Computed values

reaction Ru(cymene)(chd)* + O* → Ru(cyclo[C(CH(CH3)2)CHCHC(CH2)CHCH])(chd)* + OH* on Ru(0001), chd: 1,3-cyclohexadiene, cymene: p-cymene | harmonic transition-state theory on optB88-vdW//rev-vdW-DF2 (remark: the same calculation in rev-vdW-DF2 missed its lab check on barriers; an adsorbate's ring lies on the surface, and has nearly left its metal) | log10 of the reverse reaction rate per site in s⁻¹ at unit coverages and 300 °C: -15.8
the reaction HI* → H* + I* on Mo(110) precovered with 10.7 F per nm², 1.12 nm² cell | harmonic transition-state theory on RPBE//rev-vdW-DF2 (remark: the layer rearranges into a higher form than its reference, and a lower one may exist; the layer has a lower arrangement that the search missed; the saddle is mainly another motion than the bond's breaking) | log10 of the reverse reaction rate per site in s⁻¹ at unit coverages and 300 °C: -5.5
the reaction AlH3(N(CH3)3)* → AlH2(N(CH3)3)* + H* on Al/Cu-terminated θ-CuAl2(101) | harmonic transition-state theory on rev-vdW-DF2 (remark: this method missed its lab check on barriers; the path may not begin at the reactant's pose; it probably has a faster way to split) | log10 of the reverse reaction rate per site in s⁻¹ at unit coverages and 300 °C: 8.6 | log₁₀ of the surface reaction probability per collision from the gas phase at 300 °C: 0.0
decomposition of surface-bound Si2H6 to surface-bound SiH3SiH2 and H on Ir(211) with 12.8 coadsorbed F atoms per nm², surface cell area 1.09 nm² | harmonic transition-state theory on rev-vdW-DF2 (remark: this method missed its lab check on clean surfaces' barriers; the layer rearranges into a higher form than its reference, and a lower one may exist; an adsorbate has partly split; an adsorbed state may be short-lived; the barrier may be too low, as DFT didn't follow the whole path; an earlier saddle may be higher) | log10 of the reverse reaction rate per site in s⁻¹ at unit coverages and 300 °C: 1.6
the reaction Rh(acac)(cod)* + O* → Rh(cyclo[CCH2CH2CHCHCH2CH2CH])(acac)* + OH* on Rh(211), acac: acetylacetonate, cod: 1,5-cyclooctadiene | harmonic transition-state theory on RPBE//rev-vdW-DF2 (remark: an adsorbate's ring lies on the surface, and has nearly left its metal) | log10 of the reverse reaction rate per site in s⁻¹ at unit coverages and 300 °C: -1.5
Si3H8* → SiH3SiH2* + SiH3* on the (100) face of CoSi, Co/Si-terminated, with 8.5 Cl nm⁻² preadsorbed, surface cell area 1.17 nm² | harmonic transition-state theory on optB88-vdW//rev-vdW-DF2 (remark: the same calculation in rev-vdW-DF2 missed its lab check on clean surfaces' barriers; the surface itself rearranges; the layer rearranges into a higher form than its reference, and a lower one may exist; no saddle, and the path may rise further) | log10 of the reverse reaction rate per site in s⁻¹ at unit coverages and 300 °C: 9.4
Al(C2H5)3F* → Al(C2H5)2F* + C2H5* on Al/Ru-terminated RuAl(110) | harmonic transition-state theory on r2SCAN+rVV10//rev-vdW-DF2 (remark: the same calculation in rev-vdW-DF2 missed its lab check on barriers; the slab's lower magnetic state isn't used) | log10 of the reverse reaction rate per site in s⁻¹ at unit coverages and 300 °C: 6.4